First-principles data

Task: estimate the LDA result for a sheet of SnTaVS6 (No. 8) (2-layer).
Answer: density of states within about 0.2 eV of the Fermi level 0.495 states/eV per atom, spin polarisation near the Fermi level 47.05 % and largest spin moment on one atom 1.274 μB

Q: What does optPBE-vdW give for the (10-10) facet of Mg3RhPt2 (No. 164) (3.8 Å thick film) (remark: doubtful)?
A: The density of states within about 0.2 eV of the Fermi level is 0.791 states/eV per atom.

Task: estimate the r²SCAN+SOC result for K2NbCl6 (No. 164).
Answer: density of states within about 0.2 eV of the Fermi level 1.033 states/eV per atom

Task: estimate the mBEEF result for the (001) surface of Nb2VAu2 (I4/mmm) (7.6 Å film) (remark: doubtful).
Answer: density of states within about 0.2 eV of the Fermi level 1.046 states/eV per atom

Task: estimate the GGA-PBEsol result for a (110) film of GdCu2In (about 9 Å thick, with Ti for the outermost Gd).
Answer: density of states within about 0.2 eV of the Fermi level 0.724 states/eV per atom, spin polarisation near the Fermi level -0.74 % and largest spin moment on one atom 6.988 μB

Task: estimate the GGA-PBEsol result for WRuNi2 (No. 119).
Answer: density of states within about 0.2 eV of the Fermi level 0.887 states/eV per atom, mean Fermi velocity 2.777 10⁵ m/s, shear modulus (Hill average) 117.8 GPa, Young's modulus (Hill average) 311.6 GPa, elastic constant C11 372.3 GPa and elastic constant C12 252.5 GPa

Task: estimate the GGA-PBEsol result for the (100) surface of HfTi2N (Cmmm) (11.4 Å film).
Answer: density of states within about 0.2 eV of the Fermi level 0.766 states/eV per atom

Q: What does HSE give for the (10-10) facet of BaZrPd2Sb2 (No. 164) (11.8 Å thick film)?
A: The density of states within about 0.2 eV of the Fermi level is 0.184 states/eV per atom.

Q: What does rVV10 give for a sheet of MnSeTe (P3m1) (2 layers)?
A: The density of states within about 0.2 eV of the Fermi level is 0.545 states/eV per atom, the spin polarisation near the Fermi level is 12.95 %, the largest spin moment on one atom is 3.058 μB, the magnetocrystalline anisotropy (positive for an easy axis) is 0.020 meV/atom, the magnetocrystalline anisotropy per area of the film (positive for an easy axis) is 0.163 mJ/m² and the orbital moment of the most magnetic element is 0.053 μB.

Task: estimate the GGA-PBEsol result for Pd4Te (P-421c).
Answer: density of states within about 0.2 eV of the Fermi level 0.402 states/eV per atom, shear modulus (Hill average) 30.80 GPa, Young's modulus (Hill average) 86.71 GPa, elastic constant C11 200.1 GPa, elastic constant C12 130.3 GPa and elastic constant C13 147.1 GPa

Task: estimate the GGA-PBEsol result for MnRhCoSi (F-43m).
Answer: density of states within about 0.2 eV of the Fermi level 0.272 states/eV per atom, mean Fermi velocity 5.886 10⁵ m/s, spin polarisation near the Fermi level 84.26 %, shear modulus (Hill average) 91.05 GPa, Young's modulus (Hill average) 242.1 GPa and elastic constant C11 319.6 GPa

Task: estimate the r²SCAN result for the (101) surface of Ti4Co5Cu (P4/mmm) (8.7 Å film) (remark: doubtful).
Answer: density of states within about 0.2 eV of the Fermi level 0.545 states/eV per atom, spin polarisation near the Fermi level 11.29 % and largest spin moment on one atom 1.610 μB